When orthorhombic HfSrO3 (Pnma) is calculated with PBEsol, the hole self-trapping energy by the polaron equations is 0.58 eV.